a free-standing (100) film of 12 cation layers cut from anatase (I41/amd) TiO2 (bare) was studied in PBEsol on r2SCAN+rVV10 geometries (remark: not checked against measurements; these methods wrongly put other TiO2 phases below rutile), where its E − E$_{bulk}$(rutile, P42/mnm) equals 68.0 meV per cation and its bulk transformation energy from rutile (P42/mnm) to the polymorph from which the slab was cut equals -63.4 meV per cation.